PBEsol on HSE06 geometries run on wurtzite GaN [P63mc], Cd on Ga's site next to interstitial Ga, charge +1, spin 1/2, about Cs symmetry, nucleus: Cd with 3 N at 2.05 to 2.21 Å and 1 Ga at 2.43 Å, part of the defect, 2.43 Å from the atom with the most spin (remark: this charge is never the stable one; the isotropic part lacks core polarization) finished: Fermi contact coupling constant of ¹¹¹Cd = -28.4 MHz, anisotropic ¹¹¹Cd hyperfine coupling constant b (A∥ = a + 2b) = -10.3 MHz